| compound | system | theory | remark | result |
|---|---|---|---|---|
| C at the coincidence interface of Cu(111) with C-terminated 3C-SiC(-1-1-1) | one solute atom per 0.72 nm², with SiC strained -1.4% and -1.4% to fit a 13:9 surface-cell match at 13.9° rotation | RPBE | the same calculation in r2SCAN missed its lab check; an idealized interface, with no sites tried inside the SiC | solute-induced change in the work of separation per solute atom in the Rice-Wang model, solute on the Cu side after fracture (negative = embrittling) -0.05 eV |
| θ-CuAl<sub>2</sub> with Ag substituted on Cu sites at the (101)[010] symmetric tilt grain boundary | solute coverage of one atom per 0.92 nm² | r²SCAN | not checked against measurements; a lower structure of the clean boundary exists | change in ideal work of separation per segregant atom, Rice-Wang thermodynamic model, segregant at its most favourable site on either fracture surface (negative if embrittling) -0.59 eV; change in ideal work of separation per area, solute in its most stable free-surface site on either side -0.10 J m-2; free-surface segregation energy ΔE<sub>seg</sub>^FS in CuAl<sub>2</sub>, relative to the solute on a substitutional bulk site, for the most stable site on either fracture surface (negative = segregation favored) -0.81 eV |
| Ru (hcp) sigma-7 (21-30)[0001] symmetric tilt boundary containing P | solute coverage of one atom per 0.61 nm² | r²SCAN | only its sign was checked against measurements; the host has moments that may be an artifact | Rice-Wang change in cleavage work per impurity atom (negative when embrittling), impurity left in place on cleavage -1.03 eV; Δ(2γ_int), solute left at its as-cleaved site -0.27 J m-2 |
| W at the coincidence interface of Rh(111) with O-terminated α-quartz SiO2(0001) | one solute atom per 0.81 nm², matched at 13:4 surface cells, rotated by 13.9°, SiO2 strained by -1.5% and -1.5% | RPBE | the same calculation in r2SCAN missed its lab check; an idealized interface, with no sites tried inside the SiO2; the fracture surfaces are metastable; the bare oxygen-rich face may have a lower form | solute-induced change in the work of separation per solute atom in the Rice-Wang model, solute on the Rh side after fracture (negative = embrittling) 0.92 eV |
| interfacial Zr at coincident Cu(111)/Ru(0001) | Γ = 1/0.72 atoms/nm², 13:12 interface supercell, twisted by 16.1°, Ru lattice strained -2.7% and -2.7% | PBEsol | the same calculation in r2SCAN missed its lab check; an idealized interface, with no sites tried inside the Ru; the conductor would break within itself first | solute-induced change in the work of separation per solute atom in the Rice-Wang model, solute on the Ru side after fracture (negative = embrittling) 0.26 eV |
| Ta solute at the coincidence interface between Ru(0001) and Ti(0001) | Γ = 1/1.01 atoms/nm², 16:13 interface supercell, twisted by 13.9°, Ti lattice strained 2.2% and 2.2% | r²SCAN | this method missed its lab check; an idealized interface, with no sites tried inside the Ti; the conductor would break within itself first | solute-induced change in the work of separation per solute atom in the Rice-Wang model, solute on the Ti side after fracture (negative = embrittling) 3.19 eV; Δ(2γ_int), solute on the Ti fracture surface 0.50 J m-2 |
| Σ5 (310)[001] symmetric tilt coincidence-site-lattice boundary in CsCl-type RuAl with P occupying the Al site | solute coverage of one atom per 0.84 nm² | r²SCAN | not checked against measurements | change in ideal work of separation per segregant atom, Rice-Wang thermodynamic model, segregant at its most favourable site on either fracture surface (negative if embrittling) -0.02 eV; change in ideal work of separation per area, solute in its most stable free-surface site on either side 0.00 J m-2; free-surface segregation energy ΔE<sub>seg</sub>^FS in RuAl, relative to the solute on a substitutional bulk site, for the most stable site on either fracture surface (negative = segregation favored) -0.63 eV |
| S located at the Σ5 (001) twist grain boundary of fcc Cu | solute coverage of one atom per 0.64 nm² | PBEsol | only its sign in r2SCAN was checked against measurements | Rice-Wang change in cleavage work per impurity atom (negative when embrittling), impurity left in place on cleavage -1.36 eV |
| S→Rh substitution (S in place of Rh) at the Σ3 (112)[1-10] symmetric tilt GB in CsCl-structure RhAl | solute coverage of one atom per 0.87 nm² | r²SCAN | not checked against measurements | change in ideal work of separation per segregant atom, Rice-Wang thermodynamic model, segregant at its most favourable site on either fracture surface (negative if embrittling) -3.21 eV; change in ideal work of separation per area, solute in its most stable free-surface site on either side -0.59 J m-2; free-surface segregation energy ΔE<sub>seg</sub>^FS in RhAl, relative to the solute on a substitutional bulk site, for the most stable site on either fracture surface (negative = segregation favored) -4.77 eV |
| Cl substituting for Ti at the coincidence interface of C54 TiSi2(001) with Ru(0001) | one solute per 0.79 nm² of interface, 1:3 commensurate surface cells, twist angle 29.9°, in-plane strains of 2% and 1.4% in Ru, axes chosen so that a < b < c | r²SCAN | this method missed its lab check; an idealized interface, with no sites tried inside the Ru; the conductor would break within itself first | Rice-Wang embrittlement energy per solute atom, signed negative for embrittlers and positive for cohesion enhancers, solute ending up on the TiSi<sub>2</sub> fracture surface -5.77 eV; W<sub>sep</sub>(segregated) − W<sub>sep</sub>(clean) per unit area, solute on the TiSi<sub>2</sub> fracture surface -1.18 J m-2 |
| B at the bcc Mo Σ5 (210)[001] symmetric tilt GB | solute coverage of one atom per 0.89 nm² | PBEsol | only its sign in r2SCAN was checked against measurements | Rice-Wang change in cleavage work per impurity atom (negative when embrittling), impurity left in place on cleavage 0.37 eV |
| Cl substituting for Si at the metastable form of the coincidence interface of C54 TiSi2(001) with N-terminated wurtzite AlN(000-1) | one solute atom per 0.79 nm², matched at 4:9 surface cells, rotated by 0.1°, AlN strained by 2.5% and 1.9%, with a the shortest axis and c the longest | RPBE | the same calculation in r2SCAN missed its lab check; an idealized interface, with no sites tried inside the AlN; the clean interface may be only metastable; the conductor would break within itself first | Rice-Wang embrittlement energy per solute atom, signed negative for embrittlers and positive for cohesion enhancers, solute ending up on the TiSi<sub>2</sub> fracture surface -1.75 eV |